Calculated properties

| formula | symmetry | theory | formation energy from the elements [eV atom⁻¹] |
|---|---|---|---|
| TiRu2O6 | Cmmm | r²SCAN | -1.87 |